DFT results

Formula	System	Theory	Remark	Result
loss of one F atom from adsorbed RuOF4 to the Ru(0001) surface, leaving RuOF3* and F*, at a silicon precoverage of 11.8 atoms per nm²	supercell area of 1.02 nm²	harmonic transition-state theory on optB88-vdW//rev-vdW-DF2	the same calculation in rev-vdW-DF2 missed its lab check on clean surfaces' barriers; the layer has a lower arrangement that the search missed; the surface itself rearranges; may be too fast, as any rise to the separated fragments isn't counted; further bonds break past the saddle	log10 of the reactive sticking coefficient at 300 °C 0.0
loss of one H atom from adsorbed HCOOH to the Mo(110) surface, leaving HCOO* and H*, at a (CH3)3CN precoverage of 2.9 per nm²	supercell area of 1.75 nm²	harmonic transition-state theory on r²SCAN+rVV10//rev-vdW-DF2	the same calculation in rev-vdW-DF2 missed its lab check on clean surfaces' barriers; any barrier to entering the layer is left out	log10 of the reactive sticking probability at 300 °C, assuming no blocking by the layer 0.0